{"formula": "a-In-Zn-O (cation ratio In:Zn = 1:2)", "case": "Zn atom (bonded to 4 O at 1.99 to 2.10 Å), defect-free, melt-quenched sample 4", "xc": "HSE06 on r2SCAN geometries", "remark": "such values missed their lab check; a learned potential made the glass", "C_Q (e²qQ/h) of ⁶⁷Zn [MHz]": 21.0}
{"formula": "gas-phase ion-pair formation e⁻ + SiCl2(SMe) → SiCl2⁻ + SMe⁺ (rearranged) + e⁻", "xc": "PBE0-D3(BJ)//ωB97X-D3(BJ)", "remark": "not checked against measurements", "0 K thermochemical threshold energy [eV]": 8.78}
{"formula": "GaMe3 adsorbed on AlN(0001), with three F for every four top Al atoms", "case": "coverage 1.00 per nm², intact", "xc": "ωB97M-V//r2SCAN+rVV10", "remark": "not checked against measurements; the slab has an unscreened polarization field; at best metastable, as a reacted form is lower in r2SCAN+rVV10; a bond of the surface opens", "energy of adsorption, negative when adsorption is favorable [eV]": -2.14}
{"formula": "polar orthorhombic HfO₂", "sg": "Pca2₁", "case": "defect pair of Y on the Hf site and Ti on the Hf site, charge 0, spin 1/2, about C1 symmetry, nucleus: Hf with 7 O at 2.08 to 2.20 Å, 2.13 Å from the atom with the most spin", "xc": "PBEsol on HSE06 geometries", "remark": "hardly checked against measurements for such a metal; a lower, rearranged state exists; the electron may be partly the host's own; the isotropic part lacks core polarization", "¹⁷⁷Hf isotropic hyperfine parameter a_iso [MHz]": -14.0, "dipolar ¹⁷⁷Hf hyperfine coupling constant T (A∥ = a_iso + 2T) [MHz]": -0.34}
{"formula": "monoclinic ZrO₂", "sg": "P2₁/c", "case": "defect pair of a vacancy on the O sublattice and Si on the Zr site, charge 0, on the O site with 3 Zr at 2.05 to 2.16 Å, atom: O with 1 Si at 1.69 Å and 2 Zr at 2.14 to 2.22 Å, 1.7 Å from the defect", "xc": "HSE06 ΔSCF on r2SCAN geometries", "remark": "such values missed their lab check", "oxygen 1s core-electron binding energy minus its value at the same site in the defect-free lattice [eV]": 0.51, "O 1s binding energy minus its site-averaged value in the defect-free lattice [eV]": 0.27}
{"formula": "a single Ag adatom on Cu(110)", "xc": "transition-state theory on r2SCAN+rVV10", "remark": "this method missed its lab check on barriers", "Γ_hop per path in the second easiest direction at 25 °C [s⁻¹]": 4e-06, "Γ_hop per path in the second easiest direction at 100 °C [s⁻¹]": 0.015, "Γ_hop per path in the second easiest direction at 250 °C [s⁻¹]": 190, "Γ_hop per path in the second easiest direction at 400 °C [s⁻¹]": 34000}
{"formula": "Cr on free-standing pristine graphene under +4% biaxial strain (tensile)", "xc": "RPBE on r2SCAN+rVV10 geometries", "remark": "not checked against measurements; assumes that the spin changes freely", "out-of-plane migration barrier through the layer, starting at the deepest site [eV]": 6.41}
{"formula": "rutile TiO₂", "case": "Y on the Ti site, charge 0, spin 1/2, about C1 symmetry, nucleus: Ti with 6 O at 1.83 to 2.11 Å, 2.11 Å from the atom with the most spin", "xc": "DD-PBE0 on HSE06 geometries", "remark": "the sign means little, as η is near 1", "C_Q(⁴⁷Ti) [MHz]": -18.0}